Calculated properties

Q: What does r2SCAN+rVV10 give for a full inhibitor layer of butanethiol (bound by BuSH → C4H9S* + ½ H2) on Ru (0001), bare (5.7 molecules per nm² in a 1.57 nm² surface cell)?
A: The work function Φ is 2.86 eV.